Simulation summary

cubic LiRhO<sub>2</sub>; DFT (r2SCAN); conduction-band effective mass: 1.20 m₀
sodium germanide (NaGe) (C2/c); DFT (r2SCAN); formation energy per atom: -0.21 eV per atom
ZrMnFe (Amm2); DFT (r2SCAN); elastic constant C<sub>11</sub>: 213 GPa; elastic constant C<sub>12</sub>: 61.4 GPa; elastic constant C<sub>13</sub>: 49.0 GPa; elastic constant C<sub>22</sub>: 209 GPa; elastic constant C<sub>23</sub>: 50.3 GPa; elastic constant C<sub>33</sub>: 216 GPa
NaSbBr<sub>2</sub>F<sub>4</sub> (P4<sub>2</sub>/m); r2SCAN shifted to the HSE06 gap; optical absorption edge at 1 μm⁻¹ (direct transitions only): 4.23 eV; calculated optical absorption onset relative to E<sub>g</sub>: 0.39 eV; optical absorption edge at 10 μm⁻¹ (direct transitions only): 5.53 eV; optical absorption coefficient for vertical transitions at a wavelength of 589 nm: 0.00 per μm; ideal PCE at 0.5 μm absorber thickness (direct transitions only): 0.0 %
MgRh4Se8 (F-43m); DFT (r2SCAN); cell volume per atom: 22.2 Å3/atom
Cu<sub>3</sub>(AsF<sub>6</sub>)F<sub>6</sub> (Im-3m); DFT (r2SCAN); average Bader volume per Cu atom: 8.0 Å³; average Bader volume per As atom: 5.0 Å³; average Bader volume per F atom: 14.5 Å³
Cm2Zr2O7 (Fd-3m); DFT (r2SCAN); conduction-band effective mass: 0.63 m₀
SrIr<sub>2</sub>SnSb (P4/nmm); DFT (r2SCAN); reflectivity at 450 nm: 41 %; reflectivity at 550 nm: 48 %; reflectivity at 633 nm: 51 %; reflectivity at 650 nm: 53 %
metanatrolite (Na<sub>2</sub>Al<sub>2</sub>Si<sub>3</sub>O<sub>10</sub>) (C2); DFT (r2SCAN); elastic constant C<sub>11</sub>: 65.1 GPa; elastic constant C<sub>12</sub>: 23.1 GPa; elastic constant C<sub>13</sub>: 31.4 GPa; elastic constant C<sub>22</sub>: 117 GPa; elastic constant C<sub>23</sub>: 19.3 GPa; elastic constant C<sub>33</sub>: 72.5 GPa
ferrous sulfite (FeSO<sub>3</sub>) (R-3); r2SCAN+U; electric field gradient V<sub>zz</sub> at Fe: 17.9 ×10²¹ V/m²; EFG asymmetry parameter η at the Fe site: 0.20; electric field gradient V<sub>zz</sub> at S: -21.9 ×10²¹ V/m²; EFG asymmetry parameter η at the S site: 0.04; S quadrupolar coupling constant C<sub>Q</sub> (absolute value): 36.7 MHz; highest nuclear quadrupole resonance frequency of sulfur: 18.3 MHz
Tl<sub>2</sub>HfSe<sub>3</sub> (P2<sub>1</sub>/m); r2SCAN+rVV10; avg. Bader charge (Tl): 0.55 e; avg. Bader charge (Hf): 2.08 e; avg. Bader charge (Se): -1.06 e
SmPoCl (P4/nmm); r2SCAN+rVV10; conduction-band effective mass: 0.40 m₀
Ga<sub>5</sub>Bi (Cmmm); DFT (r2SCAN); N(E<sub>F</sub>) with SOC: 0.37 per eV per atom
half-Heusler MgAuSn; DFT (r2SCAN); CIE L*: 59; CIELAB a*: 39; b* (CIELAB color): -15; C* value in CIELAB color space: 42
KDyVCl<sub>6</sub> (P-31c); r2SCAN+U+rVV10; local magnetic moment on V excluding 4f moments: 2.50 Bohr magnetons
AgZnPO4 (P21/c); DFT (r2SCAN); electron DOS effective mass: 0.48 m₀; N<sub>C</sub> (300 K): 8.4e+18 cm⁻³; energy offset of the second conduction band from the first: 1.04 eV; hole effective mass m<sub>p</sub>*: 4.8 m₀; hole density-of-states effective mass: 6.6 m₀; hole effective density of states (Nv) at 300 K: 4.3e+20 cm⁻³
NdNiSi<sub>2</sub> (Cmcm); DFT (r2SCAN); ⟨ε<sub>2</sub>^inter⟩ (800–2500 nm): 19
Ca<sub>2</sub>PtAuAl<sub>4</sub> (Amm2); DFT (r2SCAN); interband ε<sub>2</sub> at 0.5 eV: 60; interband ε<sub>2</sub> at 0.75 eV: 32; interband ε<sub>2</sub> at 1 eV: 22; interband ε<sub>2</sub> at 1.25 eV: 18; interband ε<sub>2</sub> at 1.5 eV: 14; interband ε<sub>2</sub> at 2 eV: 14
La10Bi3Te3 (P-62m); r2SCAN+rVV10; formation energy per atom: -1.18 eV per atom
Na<sub>2</sub>PuGeTe<sub>4</sub> (P2/m); r2SCAN+rVV10; formation energy per atom: -0.86 eV per atom
Rb<sub>2</sub>NpI<sub>2</sub>Cl<sub>4</sub> (I4/mmm); r2SCAN+U; electric field gradient V<sub>zz</sub> at Rb: 1.28 ×10²¹ V/m²; EFG asymmetry parameter η at the Rb site: 0.00; Rb quadrupolar coupling constant C<sub>Q</sub> (absolute value): 4.13 MHz; highest nuclear quadrupole resonance frequency of rubidium: 2.07 MHz; electric field gradient V<sub>zz</sub> at I: 12.3 ×10²¹ V/m²; EFG asymmetry parameter η at the I site: 0.00
Cs<sub>2</sub>Na<sub>2</sub>BaF<sub>7</sub> (C2/m); DFT (r2SCAN); avg. Bader charge (Cs): 0.90 e; avg. Bader charge (Na): 0.89 e; avg. Bader charge (Ba): 1.73 e; avg. Bader charge (F): -0.76 e
Ba<sub>11</sub>Nb<sub>6</sub>S<sub>28</sub> (P1); hybrid DFT (HSE06); calculated band gap: 1.25 eV
Ba<sub>6</sub>Ga<sub>5</sub> (Immm); DFT (r2SCAN); avg. Bader charge (Ba): 1.07 e; avg. Bader charge (Ga): -1.28 e